First-principles data

We ran SevenNet-0 (machine-learned potential) on tetragonal AsLi2S4Tl (I-42m) (remark: doubtful: it relaxed to a cell whose proportions differ from the given one's by over 8%) and found that its Hill shear modulus is 7.85 GPa, its Young's modulus (Voigt–Reuss–Hill average) is 21.08 GPa, its elastic modulus C11 is 42.62 GPa, its elastic modulus C12 is 20.66 GPa, its elastic modulus C13 is 18.52 GPa and its elastic modulus C33 is 20.01 GPa.
We ran GGA-PBEsol on the V_N^0 defect (site 6 of 6) in trigonal Al5GaN6 (P3m1) (48-atom cell, from the pure elements) and found that its E_f is 5.8 eV.
When orthorhombic Ba2Bi2Ca2S (Fmmm) is calculated with GGA-PBEsol, the conduction-band effective mass is 0.14 m_0.
We ran r2SCAN meta-GGA on the (11-20) surface of ZnReF6 (R-3) (5.2 Å film) and found that its average nearest-neighbour interatomic distance is 1.929 Å, its z_max − z_min of the slab's atomic positions is 4.398 Å and its shortest interatomic distance d_min is 1.882 Å.
When the Au_Ru defect in tetragonal Al5RuTi (P4/mmm) (1 in 4) is calculated with r2SCAN meta-GGA, the unit cell dimension a is 4.140 Å, the lattice parameter c is 6.625 Å, the average nearest-neighbor distance at the 8-coordinate dopant site is 2.569 Å and the per-atom volume change ΔV/V0 is 1.268 %.
We ran HISS on monoclinic Ca2O8Ru3 (C2/m) (remark: doubtful: the run may have ended in a false, metastable or unconverged electronic or spin state) and found that its maximum atom-resolved spin moment is 0.675 μ_B.
We ran r2SCAN+rVV10 on tetragonal Fe4Ge6Hf(100) (I-42m) (9.1 Å film) and found that its theoretical VBM–CBM gap is 0.0 eV.
When monoclinic Au3Mg2PdZn10 (Cm) is calculated with PET-MAD-S 1.6 (machine-learned potential), the Hill shear modulus is 31.02 GPa, the Young's modulus (Voigt–Reuss–Hill average) is 82.68 GPa, the frequency of the highest optical mode at Γ in the computed cell is 308.9 cm^-1, the mixing enthalpy with respect to Immm MgPd2Zn5 and Immm MgAu2Zn5 is -0.157 meV per atom, the Hill-averaged Poisson ratio is 0.333 and the polycrystalline longitudinal sound velocity is 3.674 km s⁻¹.